DFT results

1. Ba3MgAl8 (#166): r²SCAN mass density 3.68 g/cm3, energy above the convex hull of competing phases 61 meV/atom, cohesive energy 3.25 eV/atom, N(E_F) 0.35 per eV per atom
2. Sr2DyCu3O6 (#123): r²SCAN mass density 6.31 g/cm3, energy above the convex hull of competing phases 27 meV/atom
3. NaAs4O6Br (#191): optB86b-vdW mass density 3.95 g/cm3, energy above the convex hull of competing phases 35 meV/atom
4. YAgS2 (#62): r2SCAN+rVV10 mass density 4.83 g/cm3, energy above the convex hull of competing phases -9 meV/atom, cohesive energy 4.98 eV/atom
5. SrAuI (#166): rev-vdW-DF2 mass density 6.44 g/cm3, N(E_F) 0.25 per eV per atom
6. Be4Al5B11O28 (P2): r²SCAN mass density 3.09 g/cm3, energy above the convex hull of competing phases 25 meV/atom, cohesive energy 6.61 eV/atom
7. SrBi2O6 (#162): r²SCAN mass density 6.91 g/cm3, energy above the convex hull of competing phases 21 meV/atom, cohesive energy 4.06 eV/atom
8. GdGaAl (#187): r²SCAN mass density 6.45 g/cm3, energy above the convex hull of competing phases 28 meV/atom, cohesive energy 4.11 eV/atom, N(E_F) 0.41 per eV per atom
9. strontium thioaluminate (#87): r²SCAN mass density 2.60 g/cm3, energy above the convex hull of competing phases 92 meV/atom, cohesive energy 4.58 eV/atom
10. dolomite-type BaTi(BO3)2 (R-3): r2SCAN+rVV10 mass density 4.24 g/cm3, energy above the convex hull of competing phases 8 meV/atom, cohesive energy 6.78 eV/atom
11. MgNbF6 (R-3): r²SCAN mass density 3.26 g/cm3, energy above the convex hull of competing phases 13 meV/atom, cohesive energy 5.15 eV/atom
12. PbHgF6 (#148): r2SCAN+rVV10 mass density 7.09 g/cm3, energy above the convex hull of competing phases 9 meV/atom, cohesive energy 3.07 eV/atom
13. 3R-Lu2CCl2: optB86b-vdW mass density 7.15 g/cm3, energy above the convex hull of competing phases -42 meV/atom
14. SrGa4O7 (#15): r²SCAN mass density 4.65 g/cm3, energy above the convex hull of competing phases 4 meV/atom, cohesive energy 5.06 eV/atom
15. RbNi2Se2 (#139): GGA-PBE mass density 5.46 g/cm3, energy above the convex hull of competing phases 62 meV/atom, cohesive energy 3.62 eV/atom, N(E_F) 0.98 per eV per atom
16. Sr2ZnBeO4 (#82): r²SCAN mass density 5.13 g/cm3, cohesive energy 5.02 eV/atom
17. CoBe3Al2 (#53): r²SCAN mass density 3.76 g/cm3, energy above the convex hull of competing phases 39 meV/atom, cohesive energy 4.16 eV/atom, N(E_F) 0.27 per eV per atom
18. SrSeCl (#14): vdW-DF-cx mass density 3.88 g/cm3
19. ThTaN3 (#161): r²SCAN mass density 11.39 g/cm3, cohesive energy 7.35 eV/atom
20. CeTaC2 (#62): GGA-PBEsol mass density 10.28 g/cm3, N(E_F) 0.57 per eV per atom
21. CaPd3 (Pm-3m): r²SCAN mass density 8.74 g/cm3, cohesive energy 4.12 eV/atom, N(E_F) 0.724 per eV per atom
22. TlAl3P2S2 (I-4m2): rev-vdW-DF2 mass density 3.87 g/cm3, energy above the convex hull of competing phases 41 meV/atom
23. Be71Cd (#189): r²SCAN mass density 2.13 g/cm3, cohesive energy 3.72 eV/atom, N(E_F) 0.061 per eV per atom
24. Mg2Zr5C4N2 (#164): r²SCAN mass density 5.43 g/cm3, cohesive energy 6.60 eV/atom, N(E_F) 0.11 per eV per atom
25. Mg2Cu3Si-type Mn2Co3Ge: r²SCAN mass density 7.77 g/cm3, cohesive energy 4.25 eV/atom, N(E_F) 0.72 per eV per atom
26. gamma-lithium metaborate: r²SCAN mass density 2.89 g/cm3, energy above the convex hull of competing phases -17 meV/atom, cohesive energy 5.89 eV/atom [lab value: LiBO2 (P21/c): density = 2.18 g/cm³]
27. cubic perovskite caesium lead iodide: r2SCAN+rVV10 mass density 4.86 g/cm3, energy above the convex hull of competing phases 59 meV/atom, cohesive energy 2.79 eV/atom
28. Na8(O2)(PO4)2 (#2): r²SCAN mass density 2.55 g/cm3, energy above the convex hull of competing phases 27 meV/atom, cohesive energy 4.30 eV/atom
29. ilmenite-type potassium metaantimonate: r²SCAN mass density 4.51 g/cm3, energy above the convex hull of competing phases 6 meV/atom, cohesive energy 4.16 eV/atom
30. YRhCu4 (#216): r²SCAN mass density 8.73 g/cm3, energy above the convex hull of competing phases 57 meV/atom, cohesive energy 4.45 eV/atom, N(E_F) 0.57 per eV per atom
31. antimonselite (antimony(III) selenide): r2SCAN+rVV10 mass density 5.74 g/cm3, energy above the convex hull of competing phases -51 meV/atom, cohesive energy 3.03 eV/atom [lab value: density = 5.8 g/cm³ (orthorhombic), cohesive energy = 2.82 eV per atom (heats of formation)]
32. cubic perovskite lithium strontium hydride: r2SCAN+rVV10 mass density 3.00 g/cm3, energy above the convex hull of competing phases -27 meV/atom, cohesive energy 2.75 eV/atom [lab value: density = 2.877 g/cm³ (perovskite, X-ray powder diffraction)]